Computed values

orthorhombic ordered CuIn0.5Al1.5(110) surface in Fmm2, film thickness 8.6 Å by PET-OMat-S (machine-learned potential) → E_surf 0.8 J m⁻²
MnP-type NiSi in Pnma, (100) surface, 7.6 Å film by PBEsol (remark: doubtful: it includes the strain energy of another functional's geometry) → E_surf 2.6 J m⁻²
rhombohedral TlPb(11-20) surface in R-3m, film thickness 5.1 Å by AM05 (remark: doubtful: it includes the strain energy of another functional's geometry) → E_surf 0.4 J m⁻²
YSc2N3 in Cmcm, (001) surface, 9.3 Å film by r²SCAN+D3(BJ)-ATM → E_surf 1.3 J m⁻²
orthorhombic BeZn2S2Te(010) surface in Imm2, film thickness 3.9 Å by PBE → E_surf 0.3 J m⁻²
zincblende cadmium oxide(110) surface, film thickness 3.6 Å by PBE → E_surf 0.6 J m⁻²; vs experimental value: CdO (Fm-3m): mean surface energy 0.5 J/m² (rough surface enthalpy from heat of dissolution of powder, heat of solution calorimetry)
SrTaNO2 in Pmc21, (010) surface, 23.0 Å film by MACE-MPA-0 (machine-learned potential) → E_surf 1.4 J m⁻²
tetragonal BaClBr(100) surface in P4/nmm, film thickness 9.9 Å by SCAN (remark: doubtful: it includes the strain energy of another functional's geometry) → E_surf 0.3 J m⁻²
L11 NiCu in R-3m, (11-20) surface, 4.9 Å film by PBEsol → E_surf 2.4 J m⁻²
rocksalt sodium chloride(110) surface, film thickness 4.0 Å by MS2 (remark: doubtful: it includes the strain energy of another functional's geometry) → E_surf 0.3 J m⁻²; vs experimental value: NaCl (Fm-3m): surface energy 0.3 J/m² (experimental)
B2 TiZn in Pm-3m, (110) surface, 4.4 Å film by rSCAN (remark: doubtful: it includes the strain energy of another functional's geometry) → E_surf 1.9 J m⁻²
CdHgS2 in Pca21, (100) surface, 3.6 Å film by PBE (remark: doubtful: it includes the strain energy of another functional's geometry) → E_surf 0.2 J m⁻²